Simulation summary

ScSF in Pmmn / r²SCAN, of the electrons alone / birefringence: 0.817 / refractive index: 2.144
Ba2HfS4 in I4/mmm, No. 139 / r²SCAN+rVV10 / formation energy: -2.27 eV per atom
Hf2IrTc3 in P6_3/mmc, No. 194 / DFT (r2SCAN) / magnetic moment: 0.00 μB per atom
O8Pr6Se in P-31m, No. 162 / DFT (r2SCAN) / formation energy: -3.36 eV per atom